Computed values

graphite (0001), one impact of a neutral 36 eV Ar atom, incident along the normal, on a line that passes 0.08 Å from C at the top and 1.36 Å from C at the top, slab at 0 K, depths below the host's highest atom, negative above it by r2SCAN molecular dynamics (remark: one trajectory, not a mean) => slab kinetic energy at 65.7 fs 14.18 eV, slab kinetic energy at 78.4 fs 12.01 eV, slab kinetic energy at 88 fs 12.90 eV, slab kinetic energy at 97.8 fs 9.62 eV, slab kinetic energy at 139.9 fs 10.52 eV
bare Si(100) p(2x2) slab with tilted dimers, one impact of a neutral 35 eV Ar atom, incident along the normal, aimed at a point 0.1 Å from the highest Si atom, on a line that passes 0.10 Å from Si at the top and 1.82 Å from Si 1.4 Å below the top, slab at 0 K, depths below the host's highest atom, negative above it by r2SCAN molecular dynamics (remark: one trajectory, not a mean) => slab kinetic energy at 434.8 fs 6.57 eV
bare Pt(111) surface, one impact of a neutral 4 eV Xe atom, incident at 45° from the normal, on a line that passes 0.94 Å from Pt at the top and 1.90 Å from Pt at the top, slab at 0 K, depths below the host's highest atom, negative above it by r2SCAN molecular dynamics (remark: the total energy wasn't well conserved; one trajectory, not a mean) => slab kinetic energy at 1.3 fs 0.00 eV, slab kinetic energy at 27.2 fs 0.00 eV, slab kinetic energy at 53.6 fs 0.00 eV, slab kinetic energy at 80.1 fs 0.00 eV, slab kinetic energy at 107.3 fs 0.02 eV, slab kinetic energy at 125.1 fs 0.15 eV
bare Cu(111) surface, one impact of a neutral 15 eV Ar atom, incident along the normal, on a line that passes 0.71 Å from Cu at the top and 1.90 Å from Cu at the top, slab at 0 K, depths below the host's highest atom, negative above it by r2SCAN molecular dynamics (remark: one trajectory, not a mean) => slab kinetic energy at 174.8 fs 3.76 eV
bare W(100) surface, one impact of a neutral 8 eV He atom, incident along the normal, on a line that passes 0.77 Å from W at the top and 1.23 Å from W 1.5 Å below the top, slab at 0 K, depths below the host's highest atom, negative above it by r2SCAN molecular dynamics (remark: one trajectory, not a mean) => slab kinetic energy at 0.7 fs 0.00 eV, slab kinetic energy at 4 fs 0.00 eV, slab kinetic energy at 7.3 fs 0.00 eV, slab kinetic energy at 10.8 fs 0.00 eV, slab kinetic energy at 14.6 fs 0.10 eV, slab kinetic energy at 16 fs 0.22 eV
MoS2 in the monolayer limit, one impact of a neutral 25 eV Ar atom, incident along the normal, on a line that passes 1.44 Å from S at the top and 1.89 Å from S at the top, slab at 0 K, depths below the host's highest atom, negative above it by r2SCAN molecular dynamics (remark: one trajectory, not a mean) => slab kinetic energy at 682.7 fs 6.15 eV
rearranged amorphous Si3N4 with F and NH, one impact of a neutral 50 eV Ar atom, incident along the normal, on a line that passes 1.77 Å from H 0.7 Å above the top and 1.30 Å from N at the top, slab at 0 K, depths below the host's highest atom, negative above it by r2SCAN molecular dynamics (remark: the total energy wasn't well conserved; one trajectory, not a mean; a learned potential made the glass) => slab kinetic energy at 230.9 fs 14.49 eV, slab kinetic energy at 312 fs 12.29 eV
rearranged form of amorphous SiO2 with F, one impact of a neutral 5 eV F atom, incident along the normal, aimed at a point 0.1 Å from the highest Si atom, on a line that passes 0.89 Å from F 0.8 Å above the top and 0.10 Å from Si 0.4 Å below the top, slab at 0 K, depths below the host's highest atom, negative above it by r2SCAN molecular dynamics (remark: one trajectory, not a mean; a learned potential made the glass) => slab kinetic energy at 71.3 fs 1.29 eV, slab kinetic energy at 106.9 fs 2.45 eV, slab kinetic energy at 145.9 fs 2.45 eV, slab kinetic energy at 184.9 fs 2.26 eV, slab kinetic energy at 223.9 fs 2.75 eV
fluorinated monoclinic HfO2(-111) surface with 18.3 F atoms per nm², one impact of a neutral 15 eV Ar atom, incident along the normal, on a line that passes 1.14 Å from F 1.0 Å above the top and 1.30 Å from Hf 0.5 Å below the top, slab at 0 K, depths below the host's highest atom, negative above it by r2SCAN molecular dynamics (remark: the total energy wasn't well conserved; one trajectory, not a mean) => slab kinetic energy at 82.1 fs 4.36 eV, slab kinetic energy at 127.1 fs 5.58 eV, slab kinetic energy at 145.1 fs 5.72 eV, slab kinetic energy at 163.1 fs 5.84 eV, slab kinetic energy at 199.1 fs 4.47 eV, slab kinetic energy at 241.1 fs 5.18 eV
pristine (100)-oriented Si0.5Ge0.5 surface with p(2×2)-ordered asymmetric dimers, one impact of a neutral 25 eV Ar atom, incident along the normal, aimed at a point 0.1 Å from the highest atom, which is Ge, on a line that passes 0.09 Å from Ge at the top and 1.84 Å from Ge 1.7 Å below the top, slab at 0 K, depths below the host's highest atom, negative above it by r2SCAN molecular dynamics (remark: one trajectory, not a mean) => slab kinetic energy at 54.6 fs 20.96 eV, slab kinetic energy at 96.2 fs 12.56 eV, slab kinetic energy at 515.4 fs 3.57 eV